First-principles data

PBE gives tetragonal Fe2B (101) (8.0 Å thin film) (remark: doubtful: it includes the strain energy of another functional's geometry) a surface energy of 2.67 J/m².
PET-OMat-S (machine-learned potential) predicts that cubic PdSe2 (001) (12.5 Å thin film) has a surface energy of 0.20 J/m².
PBE predicts that the (110) surface of VAl in P4/mmm (3.8 Å film) has a surface energy of 1.76 J/m².
LDA (VWN) predicts that the (001) surface of Ag in Fm-3m (8.1 Å film) (remark: doubtful: it includes the strain energy of another functional's geometry) has a surface energy of 1.30 J/m². As measured, Ag (Fm-3m) has a mean surface energy of 1.14 J/m² (crystal-vapor).